DFT results

formula, symmetry, case, functional, remark, result
Ta4C2SbAs, "P-6m2, #187", "substitutional Al on the As site, 1 out of 4", rMS-RPBEl, -, electronic density of states near the Fermi level (within about 0.4 eV) 0.398 states/eV per atom
Ba2Ag3HgGa6, "P-6m2, #187", -, r²SCAN, -, average volume per atom 22.0 A^3/atom
M'-LuTaO4, -, "substitutional Cr on the Lu site, 1 out of 4", BEEF-vdW, -, total spin moment ms of the cell 3 μB; largest atomic spin magnetic moment 2.799 μB
Pt3Ni4Al7, P4/mmm, -, HSE06, -, bulk modulus 181 GPa
Cd5OS4, "I-4m2, #119", "(100) face, 8.1 Å slab", HSE06, -, average nearest-neighbor distance 2.389 angstrom; shortest interatomic contact 2.140 angstrom
InSeF, C2/m, "sheet, 1 layer", BEEF-vdW, -, E_vac − E_CBM 4.46 eV
Fe3Co2, "I4/mmm, #139", "(001) face, 21.1 Å slab", r²SCAN, doubtful: it includes the strain energy of another functional's geometry, surface energy σ 2.80 J m-2
CaZnSi, P63/mmc, "neutral Ca vacancy, 54-atom cell, from the pure elements", MACE-MPA-0 (machine-learned potential), -, defect formation energy 2.96 eV
WB, "C2/c, #15", "substitutional Pt on the W site, 1 out of 14", SevenNet-l3i5 (machine-learned potential), -, ΔE_sub 1.16 eV
CsTl2NbTe4, "I-42m, #121", "(100) face, 12.3 Å slab", r²SCAN+SOC, doubtful: it includes the strain energy of another functional's geometry, surface energy σ 0.16 J m-2
Pb3Cd5S6Te2, "Cm, #8", "neutral vacancy on the Cd sublattice (site 4 of 5), 32 atoms per supercell, pure elements as reference", PBEsol, -, defect formation energy 1.42 eV
PdCuSn2, "P-3m1, #164", "(11-20) face, 4.1 Å slab", r²SCAN, doubtful, work function 4.49 eV
Zn6S5Se, "C2, #5", "(100) face, 17.2 Å slab", Stillinger-Weber (force field), -, surface energy σ 1.16 J m-2
PdAu2, R-3m, -, AM05, doubtful: it includes the strain energy of another functional's geometry, formation energy from the elements -0.03 eV per atom
Y6PtTe3S2, "C2/m, #12", "substitutional Cl on the S site, 1 out of 8", r²SCAN, -, electronic density of states near the Fermi level (within about 0.4 eV) 0.412 states/eV per atom
CaCo2As2, P4/nmm, "(100) surface, 8.1 Å film", optPBE-vdW, doubtful: it includes the strain energy of another functional's geometry, surface energy σ 0.95 J m-2
AuI, "C2/m, #12", "2D slab, 2-layer stack", rVV10, -, average nearest-neighbor distance 2.668 angstrom; thickness between the outermost atoms 10.30 angstrom; average interlayer distance d 6.473 angstrom
TiAu3Zn2, "P4/mmm, #123", "(110) face, 10.8 Å slab", r²SCAN+D3(BJ)-ATM, -, total magnetic moment per atom 0.21 μB per atom
TiV2Ir, "F-43m, #216", "substitutional Hf on the vanadium site (next to 4 Ti and 4 V), 1 out of 16", r²SCAN, -, lattice parameter a 6.091 angstrom; avg. dopant–NN distance (8 neighbors) 2.718 angstrom; volumetric strain based on volume per atom 1.622 %
ZrTiPt2Si2, R3m, "neutral Si vacancy (10-fold site), 24-atom cell, from the pure elements", PBEsol, -, defect formation energy 3.92 eV
CoSn4, "Ccce, #68", "(010) face, 17.2 Å slab", PBEsol, doubtful, electronic density of states near the Fermi level (within about 0.2 eV) 0.395 states/eV per atom
La2NiGa6, "Fm-3m, #225", "(111) face, 10.2 Å slab", r²SCAN, -, surface energy σ 1.19 J m-2
CaY2Pd, "P4/mmm, #123", "substitutional Sc on the Y site, 1 out of 16", r²SCAN, -, lattice parameter a 3.549 angstrom; unit-cell parameter c 9.335 angstrom; avg. dopant–NN distance (13 neighbors) 3.423 angstrom; volumetric strain based on volume per atom -0.939 %
MnCo4Te6, R-3, -, r²SCAN, not the ground state; doubtful, elastic stiffness constant C44 36.92 GPa; maximum phonon frequency at Γ (simulation cell) 225.3 cm-1; Poisson's ratio (Hill) 0.312; longitudinal sound velocity vl (polycrystalline) 3.913 km s⁻¹; vt (polycrystal) 2.046 km s⁻¹; Debye temperature derived from elastic moduli 248.4 K